| crystal | system | method | remark | result |
|---|---|---|---|---|
| F/α-cristobalite SiO₂(101) at a coverage of 4.9 nm⁻² | etch step (*O)3SiF + H2O(g) → (*O)2SiF(OH) + *OH (H2O breaking the Si-O back bond), supercell cross-section 1.63 nm² | HSE06-D3(BJ)//r²SCAN+rVV10 | - | calculated electronic gap of the starting thin slab model, counting surface states 8.23 eV; HOMO level of the slab before the etch step (E_vac = 0) -10.3 eV; energy of the lowest unoccupied state of the initial slab, referenced to vacuum -2.07 eV; calculated band gap of the thin slab at the transition state, including surface states 8.00 eV; calculated E_g of the thin slab with adsorbed products, surface states included 8.14 eV |
| Si₀.₅Ge₀.₅(100)(2×1) with two H per dimer (one on each atom) | etch step (*Si)SiF3 + HF(g) + H2O(g) → *SiH + H2O(g) + SiF4(g) (HF breaking the last Si-Si back bond, with H2O as the proton's relay; once the site has reacted with 2 HF), starting coordination of the Si site: 3 F at 1.58, 1.59, 1.59 Å + 1 Si at 2.33 Å, scissile bond 2.33 Å, A_cell = 1.22 nm² | r²SCAN+rVV10 | its k-points omit Γ, so the gap may be too wide; one random arrangement of the alloy | calculated electronic gap of the starting thin slab model, counting surface states 1.80 eV |
| germanium (100) surface in the 2×1 reconstruction with one bromine atom at each end of every dimer | etch step (*Ge)2GeBr2 + HBr(g) → (*Ge)GeBr3 + *GeH (HBr breaking the Ge-Ge back bond; once the site has reacted with 1 Br2), supercell cross-section 1.28 nm² | HSE06-D3(BJ)//r²SCAN+rVV10 | includes the strain of a crowded layer; its k-points omit Γ, so the gap may be too wide; one ligand starts as a bridge to another atom | calculated electronic gap of the starting thin slab model, counting surface states 1.41 eV; HOMO level of the slab before the etch step (E_vac = 0) -6.20 eV; energy of the lowest unoccupied state of the initial slab, referenced to vacuum -4.79 eV |
| bare (10-10)-oriented GaN substrate | etch step CF4(g) → CF3 (on 1 Ga and 1 N) + F (on 1 Ga) (CF4 breaking its C-F bond), supercell cross-section 0.99 nm² | HSE06-D3(BJ)//r²SCAN+rVV10 | - | calculated electronic gap of the starting thin slab model, counting surface states 2.82 eV; HOMO level of the slab before the etch step (E_vac = 0) -6.30 eV; energy of the lowest unoccupied state of the initial slab, referenced to vacuum -3.49 eV; calculated band gap of the thin slab at the transition state, including surface states 2.22 eV; calculated E_g of the thin slab with adsorbed products, surface states included 2.85 eV |
| Si(111), with one H on each top Si atom | etch step (*Si)SiCl3 + H2O(g) → *SiH + SiCl3(OH)(g) (H2O breaking the last Si-Si back bond), 1.15 nm² cell | HSE06-D3(BJ)//r²SCAN+rVV10 | its k-points omit Γ, so the gap may be too wide | calculated electronic gap of the starting thin slab model, counting surface states 1.86 eV; HOMO level of the slab before the etch step (E_vac = 0) -5.62 eV; energy of the lowest unoccupied state of the initial slab, referenced to vacuum -3.76 eV; calculated band gap of the thin slab at the transition state, including surface states 1.84 eV; calculated E_g (thin slab with surface states, after the step, any gaseous product desorbed) 1.85 eV; vacuum-aligned highest occupied level of the product slab, free of gaseous products -5.29 eV |
| β-Si₃N₄(0001) with surface group densities of 6.0 nm⁻² for NH₂ and 6.0 nm⁻² for NH | etch step (*N)2(*NH)SiH + H2O(g) → (*N)2SiH(OH)···*NH2 (H2O adding across the Si-N back bond (to *NH)), supercell cross-section 1.50 nm² | HSE06-D3(BJ)//r²SCAN+rVV10 | - | calculated electronic gap of the starting thin slab model, counting surface states 4.24 eV; HOMO level of the slab before the etch step (E_vac = 0) -4.95 eV; energy of the lowest unoccupied state of the initial slab, referenced to vacuum -0.71 eV; calculated band gap of the thin slab at the transition state, including surface states 4.37 eV; calculated E_g of the thin slab with adsorbed products, surface states included 4.25 eV |
| bare AlN(10-10) | etch step CHF3(g) → CF2 (near the surface, with no covalent bond to it) + F (on 1 Al) + H (on 1 N) (CHF3 breaking its C-F bond), 0.93 nm² cell | r²SCAN+rVV10 | - | calculated electronic gap of the starting thin slab model, counting surface states 3.12 eV; calculated band gap of the thin slab at the transition state, including surface states 3.14 eV; calculated E_g of the thin slab with adsorbed products, surface states included 2.86 eV |
| amorphous Si₂N₂O with surface concentrations [NH₂] = 1.7 nm⁻², [OH] = 3.4 nm⁻² and [NH] = 3.4 nm⁻² | etch step (*NH)2(*O)Si(OH) + HF(g) → (*NH)2(*O)SiF + H2O(g) (HF replacing OH, with a neighbouring group of the surface as the proton's relay), Si site with initial bond lengths Si-O 1.62, 1.66 Å and Si-N 1.70, 1.73 Å, breaking the 1.62 Å bond, 1.18 nm² cell | HSE06-D3(BJ)//r²SCAN+rVV10 | its edge-sharing tetrahedra may be unusually reactive; one patch of a glass that a learned potential made; one site of one small amorphous model; the surface is metastable, as it has a lower form | calculated E_g (thin slab with surface states, after the step, any gaseous product desorbed) 5.19 eV; vacuum-aligned highest occupied level of the product slab, free of gaseous products -6.20 eV; vacuum-aligned lowest unoccupied level of the product slab, free of gaseous products -1.01 eV |
| clean bixbyite-type Y₂O₃(111) | etch step HCl(g) → Cl (on 3 Y) + H (on 1 O) (HCl splitting its H-Cl bond, starting over Y and O), supercell cross-section 1.94 nm² | HSE06-D3(BJ)//r²SCAN+rVV10 | - | calculated electronic gap of the starting thin slab model, counting surface states 4.36 eV; HOMO level of the slab before the etch step (E_vac = 0) -6.38 eV; energy of the lowest unoccupied state of the initial slab, referenced to vacuum -2.01 eV; calculated E_g of the thin slab with adsorbed products, surface states included 4.38 eV |